## intermetallic Zr2Au3Al4 (space group Cmce)
r²SCAN results
average Zr Bader charge: 1.33 e
average Au Bader charge: -2.60 e
average Al Bader charge: 1.29 e

## bismuth rhodium oxide (BiRh3O6) (space group Cmmm)
r²SCAN results
average Bi Bader charge: 1.99 e
average Rh Bader charge: 1.32 e
average O Bader charge: -0.99 e